Compound; Symmetry; Case; Theory; Remark; Result
HfTiMoN; P4/nmm; -; r2SCAN; -; E_form -1.06 eV atom⁻¹
Tl2Au2HfSe4; C222; no spin; r²SCAN+rVV10; -; "calculated density 8.84 g cm⁻³; energy of cohesion 3.92 eV atom⁻¹"
Li2SiF6; P-31m; -; HSE06; -; magnetic moment per atom 0.00 μ_B/atom
CaNiSn; P2_1/c; -; r2SCAN; -; volume 22.4 A^3/atom
EuPd2; Fd-3m; -; r2SCAN; -; "shear modulus of elasticity 39 GPa; Young's modulus E 104 GPa"
MnFe4F15; C2; -; r²SCAN+U; -; "maximum altermagnetic spin splitting 0.26 eV; mean altermagnetic band splitting 0.100 eV"
Ba2Mg15Pd2; R-3m; -; r2SCAN; -; magnetic moment per atom 0.00 μ_B/atom
BeMnSiO4; I-4; -; r²SCAN+U; -; volume 10.7 A^3/atom
TlBiOF2; P4/nmm; -; r2SCAN; -; "calculated density 8.94 g cm⁻³; energy relative to competing phases 6 meV/atom; energy of cohesion 3.71 eV atom⁻¹"
La2NiAlI; P-6m2; -; r2SCAN; -; volume 28.5 A^3/atom
NaFe2F6; Cmmm; -; r²SCAN+U; -; E_form -2.69 eV atom⁻¹
NdTl; P4/mmm; -; PBE; 4f levels left out; calculated energy gap 0.00 eV
Cr3BO6; Pnma; -; r²SCAN+U; -; "calculated density 4.74 g cm⁻³; energy relative to competing phases 21 meV/atom"
NaFeF4; I4_1/a; -; r²SCAN+U; -; E(lowest non-FM order) − E(FM) -10 meV per magnetic atom
YPt4Si2; P4_2/mnm; -; PBE; -; "calculated density 13.12 g cm⁻³; energy of cohesion 6.01 eV atom⁻¹; density of states at the Fermi energy 0.49 per eV per atom"
Co2RhPt2; P4_12_12; -; r2SCAN; -; E_form -0.09 eV atom⁻¹